Q: What does PBEsol give for CuGe2La2Pd in P-6m2 (+0.8% uniaxial strain along [1-100])?
A: The lowest zone-centre optic mode frequency (negative when imaginary) is 19.94 1/cm.

Q: What does PBEsol+SOC give for silver indium ditelluride in R3m (remark: doubtful: it includes the strain energy of another functional's geometry)?
A: The formation enthalpy is -0.16 eV/atom.
As measured, AgInTe2 (I-42d) has a formation enthalpy of -123 kJ/mol.

Q: What does HISS+SOC give for Cr3Ta4 in P6/mmm (+1.2% uniaxial strain along [0001])?
A: The mean atomic volume is 15.3 Å3/atom.

Task: estimate the PBEsol result for Cu2Na4PSb in Amm2 (remark: without LO-TO splitting).
Answer: ω_max(Γ) 361 1/cm

Task: estimate the HSE06 result for HgMgS5Zn3 in R3m (on the lattice of CdHgZn3S5).
Answer: computed energy band gap 1.93 eV

Q: What does DSH give for AlCa2NaS4 in I-42m?
A: The computed energy band gap is 5.27 eV.

Task: estimate the HISS result for CdRhNiTl in F-43m.
Answer: mean atomic volume 16.0 Å3/atom

Task: estimate the TASK result for Cd4SSeTe2 in R3m (at 3 GPa).
Answer: density of states within about 0.2 eV of the Fermi energy 0.123 states/eV per atom